Computed values

Formula & Space group & Case & Method & Result \\
\hline
Ni₂AgAl & Fmmm & - & HISS & electronic density of states near the Fermi level (within about 0.4 eV) 0.255 states/eV per atom; highest Γ-point phonon frequency of the simulation cell 291.2 1/cm \\
Ti2Ta2SeS & Imma & - & LDA & electronic density of states near the Fermi level (within about 0.4 eV) 0.595 states/eV per atom \\
MnOsSi₄ & P4/mmm & - & r²SCAN & electronic density of states near the Fermi level (within about 0.4 eV) 0.359 states/eV per atom; highest Γ-point phonon frequency of the simulation cell 567.7 1/cm \\
Ba₂SrLa₃Ca₆ & I4mm & +3% biaxial strain in the (110) plane & PBEsol & electronic density of states near the Fermi level (within about 0.4 eV) 1.541 states/eV per atom; energy relative to the unstrained structure 5.193 meV atom⁻¹; average in-plane stress (σxx + σyy)/2 (tensile > 0) 0.666 GPa \\
ZrScRh₁₀ & C2/m & - & TM & electronic density of states near the Fermi level (within about 0.4 eV) 1.129 states/eV per atom \\
Ag₄SnSb & P4mm & - & TPSS & electronic density of states near the Fermi level (within about 0.4 eV) 0.315 states/eV per atom \\
In₄Sb₃As & Pm3̄m & - & HSE06 & electronic density of states near the Fermi level (within about 0.4 eV) 0.489 states/eV per atom; highest Γ-point phonon frequency of the simulation cell 144.7 1/cm \\
YNiIn₂ & Cmcm & - & HISS & electronic density of states near the Fermi level (within about 0.4 eV) 0.347 states/eV per atom \\
Ag₂FeBr₄ & Cmmm & - & LDA & electronic density of states near the Fermi level (within about 0.4 eV) 0.572 states/eV per atom; spin polarization ratio near the Fermi energy -98.97 %; maximum spin magnetic moment on a single atom 3.449 μB \\
BaSrCuO₂Se & I4/mmm & +0.5% biaxial strain in the (001) plane & optB88-vdW & electronic density of states near the Fermi level (within about 0.4 eV) 0.374 states/eV per atom \\
rocksalt HfN & - & - & PBEsol & electronic density of states near the Fermi level (within about 0.4 eV) 0.298 states/eV per atom \\
Ca₂PdZn₂ & C2/m & - & r²SCAN & electronic density of states near the Fermi level (within about 0.4 eV) 0.485 states/eV per atom \\
Y₆AlGaSe₄ & C2/m & +1.5% biaxial strain in the (001) plane, other dimensions held & PBEsol & electronic density of states near the Fermi level (within about 0.4 eV) 0.287 states/eV per atom; energy relative to the unstrained structure 5.461 meV atom⁻¹; average in-plane stress (σxx + σyy)/2 (tensile > 0) 2.345 GPa \\
TiV2C2 & C2/m & - & r²SCAN+SOC & electronic density of states near the Fermi level (within about 0.4 eV) 0.416 states/eV per atom \\
Ir₆Zn₃Al₂Ga & Immm & - & r²SCAN & electronic density of states near the Fermi level (within about 0.4 eV) 0.266 states/eV per atom \\
Mn & Pm3̄n & - & PBEsol & electronic density of states near the Fermi level (within about 0.4 eV) 1.631 states/eV per atom \\
TiNbO4 & Cmmm & - & HSE06 & electronic density of states near the Fermi level (within about 0.4 eV) 0.311 states/eV per atom \\
YScSeS & Pm & - & BEEF-vdW & electronic density of states near the Fermi level (within about 0.4 eV) 0.474 states/eV per atom; energy relative to the composition-weighted average of YScSe₂ and YScS₂ in their R3m forms 7.065 meV atom⁻¹ \\
Sc₆IrRu₃Tl₂ & I4mm & - & vdW-DF & electronic density of states near the Fermi level (within about 0.4 eV) 0.428 states/eV per atom \\
Mg3WAs3 & Cmcm & - & HSE06 & electronic density of states near the Fermi level (within about 0.4 eV) 0.262 states/eV per atom \\
Y4Hf3ZrPb4 & C2/m & - & MS-PBEl & electronic density of states near the Fermi level (within about 0.4 eV) 1.125 states/eV per atom \\
L12 ZrPt₃ & - & - & TPSS & electronic density of states near the Fermi level (within about 0.4 eV) 0.323 states/eV per atom \\
IrC₂ & Immm & on the lattice of IrB2 & MS-B86bl & electronic density of states near the Fermi level (within about 0.4 eV) 0.485 states/eV per atom \\
HfTaPt10 & C2/m & -1% biaxial strain in the (001) plane & r²SCAN & electronic density of states near the Fermi level (within about 0.4 eV) 0.700 states/eV per atom; average in-plane stress (σxx + σyy)/2 (tensile > 0) -3.039 GPa \\